First-principles data

According to DFT-PBEsol, a niobium-for-tantalum substitution (NbTa) (site 3 of 3) in Mo3Ta3W (R3m, no. 160) (-2.25% (0001) epitaxial strain, dopant fraction 1/12) has an average DOS within approximately ±0.4 eV of the Fermi level of 0.494 states/eV per atom.
According to SCAN, NiSi4Ti (R-3m, no. 166) has an average DOS within approximately ±0.4 eV of the Fermi level of 0.317 states/eV per atom.